Simulation summary

the MnP-type nickel monosilicide(100) surface (Pnma) (film 10.4 angstroms in thickness) was studied in SevenNet-0 (machine-learned potential), where its surface energy equals 1.68 J/m².

Within PET-OMat-S (machine-learned potential), the (010) surface of TiSi (Cmmm) (16.4 Å film) is found to have a surface energy of 1.02 J/m².

Within DFT-LDA, the Mo6C5(110) surface (C2/m) (film 13.2 angstroms in thickness) (remark: doubtful: it includes the strain energy of another functional's geometry) is found to have a surface energy of 2.37 J/m².

Within GGA-PBE, the CoPtNi(001) surface (P2/m) (film 6.4 angstroms in thickness) is found to have a surface energy of 1.35 J/m².

Within DFT-LDA, the (111) surface of Ru (Fm-3m) (8.8 Å film) (remark: doubtful: it includes the strain energy of another functional's geometry) is found to have a surface energy of 2.99 J/m².

Within GGA-PBE, the half-Heusler niobium iron antimonide(110) surface (film 10.5 angstroms in thickness) (remark: doubtful) is found to have a surface energy of 1.94 J/m².

Within r2SCAN meta-GGA, the Ru2Cu3Al5(100) surface (C2/m) (film 18.2 angstroms in thickness) is found to have a surface energy of 2.24 J/m².

the ordered Al0.75In0.25As0.25Sb0.75(11-20) surface (R3m) (film 4.3 angstroms in thickness) was studied in PBEsol+D3(BJ) (remark: doubtful: it includes the strain energy of another functional's geometry), where its surface energy equals 0.94 J/m².

Within LAK, the (001) face of Ta2O5 (ditantalum pentoxide) (C2/m) (film 13.8 angstroms in thickness) (remark: doubtful: it includes the strain energy of another functional's geometry) is found to have a surface energy of 0.90 J/m².

Within DFT-LDA, the TaMn2Al(110) surface (Fm-3m) (film 4.2 angstroms in thickness) (remark: doubtful: it includes the strain energy of another functional's geometry) is found to have a surface energy of 2.79 J/m².

Within GGA-PBEsol, the MnCo(11-20) surface (P-6m2) (film 8.5 angstroms in thickness) (remark: doubtful) is found to have a surface energy of 3.84 J/m².

Within SevenNet-0 (machine-learned potential), the fcc elemental iron(110) surface (Fm-3m) (film 7.4 angstroms in thickness) is found to have a surface energy of 1.94 J/m². When Fe (γ, Fm-3m) is measured, the mean surface energy is 2.1 J/m² (polycrystal).

Within PW91, the EuZn3(110) surface (Fm-3m) (film 7.0 angstroms in thickness) (remark: doubtful: it includes the strain energy of another functional's geometry) is found to have a surface energy of 0.64 J/m².

the Al3As2Sb(010) surface (Imm2) (film 18.6 angstroms in thickness) was studied in GGA-PBEsol, where its surface energy equals 0.81 J/m².

The (11-20) surface of CaCd2As2 (P-3m1) (8.9 Å film) was studied in PET-OMAD-S+D3(BJ) (machine-learned potential), where its surface energy equals 1.09 J/m².

Within GGA-PBEsol, the Nb2SnS(010) surface (Imm2) (film 3.5 angstroms in thickness) is found to have a surface energy of 1.57 J/m².

Within r2SCAN+D3(BJ), the (110) face of beta-brass (CuZn) (film 6.3 angstroms in thickness) (remark: doubtful: it includes the strain energy of another functional's geometry) is found to have a surface energy of 1.69 J/m².

the FeSi-type ruthenium monosilicide(001) surface (film 9.5 angstroms in thickness) was studied in SevenNet-l3i5 (machine-learned potential), where its surface energy equals 1.81 J/m².

Within EAM (force field), the (110) surface of CoPd2Ni (Pmmm) (8.5 Å film) is found to have a surface energy of 1.61 J/m².

the RbCd4As3(11-20) surface (R-3m) (film 6.7 angstroms in thickness) was studied in GGA-PBE (remark: doubtful: it includes the strain energy of another functional's geometry), where its surface energy equals 0.43 J/m².

Within PET-MAD-S 1.6 (machine-learned potential), the (111) face of vacancy-ordered double perovskite caesium hexachloroplumbate(IV) (Fm-3m) (film 12.5 angstroms in thickness) is found to have a surface energy of 0.09 J/m².

the NbV(100) surface (Cmmm) (film 8.0 angstroms in thickness) was studied in GGA-PBE, where its surface energy equals 2.27 J/m².

the t-zirconium(IV) oxide(100) surface (film 5.4 angstroms in thickness) was studied in CHGNet 0.3.0 (machine-learned potential), where its surface energy equals 1.28 J/m². In the lab, ZrO2 (tetragonal, P42/nmc) shows a mean surface energy of 0.9 J/m² (powder, nanostructure, surface enthalpy, nanocrystalline, area from XRD crystallite size, oxide melt solution calorimetry).

Within PET-OMAD-S (machine-learned potential), the (001) surface of HfSe2 (P21/c) (9.9 Å film) is found to have a surface energy of 0.71 J/m².